{"formula": "V4SiTe8", "sg": "F-43m", "xc": "r²SCAN+rVV10", "magnetisation [T]": 0.27, "spin polarisation at Fermi level [%]": 94}